According to r2SCAN meta-GGA, Sr2IrSn6 [Amm2] has a states at the Fermi level per eV per atom of its element (Sr 4d) of 0.42, a states at the Fermi level per eV per atom of its element (Ir 5d) of 0.77, a states at the Fermi level per eV per atom of its element (Sn 5s) of 0.030 and a states at the Fermi level per eV per atom of its element (Sn 5p) of 0.42.

According to r2SCAN meta-GGA, Rh2PdMnS8 [P2/m] has a states at the Fermi level per eV per atom of its element (Mn 3d) of 0.32, a states at the Fermi level per eV per atom of its element (Pd 4d) of 1.03, a states at the Fermi level per eV per atom of its element (Rh 4d) of 0.76 and a states at the Fermi level per eV per atom of its element (S 3p) of 0.30.

At the r2SCAN meta-GGA level, Co3Fe2 [I4/mmm] shows a states at the Fermi level per eV per atom of its element (Fe 3d) of 0.19 and a states at the Fermi level per eV per atom of its element (Co 3d) of 0.43.

At the r2SCAN meta-GGA level, AlAu4Ag [Cmmm] shows a states at the Fermi level per eV per atom of its element (Ag 4d) of 0.046, a states at the Fermi level per eV per atom of its element (Au 5d) of 0.083 and a states at the Fermi level per eV per atom of its element (Al 3p) of 0.45.

According to r2SCAN meta-GGA, AlZn2CuY4 [R-3m] has a states at the Fermi level per eV per atom of its element (Y 4d) of 1.00, a states at the Fermi level per eV per atom of its element (Cu 3d) of 0.14, a states at the Fermi level per eV per atom of its element (Zn 3d) of 0.017 and a states at the Fermi level per eV per atom of its element (Al 3p) of 0.39.

At the r2SCAN meta-GGA level, PtVZr2N [P4/mmm] shows a states at the Fermi level per eV per atom of its element (Zr 4d) of 0.21, a states at the Fermi level per eV per atom of its element (V 3d) of 0.12, a states at the Fermi level per eV per atom of its element (Pt 5d) of 0.076 and a states at the Fermi level per eV per atom of its element (N 2p) of 0.019.

At the r2SCAN meta-GGA level, In6Ni6Sr [Immm] shows a states at the Fermi level per eV per atom of its element (Sr 4d) of 0.45, a states at the Fermi level per eV per atom of its element (Ni 3d) of 0.69, a states at the Fermi level per eV per atom of its element (In 5s) of 0.044 and a states at the Fermi level per eV per atom of its element (In 5p) of 0.38.

According to r2SCAN+rVV10, Bi3Ba2 [P4/mbm] has a states at the Fermi level per eV per atom of its element (Ba 5d) of 0.32, a states at the Fermi level per eV per atom of its element (Bi 6s) of 0.055 and a states at the Fermi level per eV per atom of its element (Bi 6p) of 0.67.

According to r2SCAN meta-GGA, CuNi2Ba2 [Immm] has a states at the Fermi level per eV per atom of its element (Ba 5d) of 0.34, a states at the Fermi level per eV per atom of its element (Ni 3d) of 0.33 and a states at the Fermi level per eV per atom of its element (Cu 3d) of 0.084.

At the r2SCAN meta-GGA level, IrSr2Ge2 [C2/m] shows a states at the Fermi level per eV per atom of its element (Sr 4d) of 0.38, a states at the Fermi level per eV per atom of its element (Ir 5d) of 0.57, a states at the Fermi level per eV per atom of its element (Ge 4s) of 0.024 and a states at the Fermi level per eV per atom of its element (Ge 4p) of 0.47.

At the r2SCAN meta-GGA level, ZrSiAs [Pnma] shows a states at the Fermi level per eV per atom of its element (Zr 4d) of 0.66, a states at the Fermi level per eV per atom of its element (Si 3p) of 0.29, a states at the Fermi level per eV per atom of its element (As 4s) of 0.023 and a states at the Fermi level per eV per atom of its element (As 4p) of 0.28.

According to r2SCAN meta-GGA, Sr4In3Ga [Pmm2] has a states at the Fermi level per eV per atom of its element (Sr 4d) of 0.38, a states at the Fermi level per eV per atom of its element (In 5s) of 0.020, a states at the Fermi level per eV per atom of its element (In 5p) of 0.55, a states at the Fermi level per eV per atom of its element (Ga 4s) of 0.022 and a states at the Fermi level per eV per atom of its element (Ga 4p) of 0.65.

According to r2SCAN meta-GGA, Cu6BaTe6Se [P2] has a states at the Fermi level per eV per atom of its element (Ba 5d) of 0.002, a states at the Fermi level per eV per atom of its element (Cu 3d) of 0.017, a states at the Fermi level per eV per atom of its element (Te 5s) of 0.002, a states at the Fermi level per eV per atom of its element (Te 5p) of 0.031 and a states at the Fermi level per eV per atom of its element (Se 4p) of 0.055.

According to r2SCAN meta-GGA, TiTaB4 [P6/mmm] has a states at the Fermi level per eV per atom of its element (Ti 3d) of 0.59, a states at the Fermi level per eV per atom of its element (Ta 5d) of 0.46 and a states at the Fermi level per eV per atom of its element (B 2p) of 0.066.

At the r2SCAN meta-GGA level, Co2Ti2Sc [I4/mmm] shows a states at the Fermi level per eV per atom of its element (Sc 3d) of 0.60, a states at the Fermi level per eV per atom of its element (Ti 3d) of 0.58 and a states at the Fermi level per eV per atom of its element (Co 3d) of 0.28.

According to r2SCAN meta-GGA, GaNi8P2 [P-1] has a states at the Fermi level per eV per atom of its element (Ni 3d) of 0.64, a states at the Fermi level per eV per atom of its element (Ga 4s) of 0.078, a states at the Fermi level per eV per atom of its element (Ga 4p) of 0.26 and a states at the Fermi level per eV per atom of its element (P 3p) of 0.26.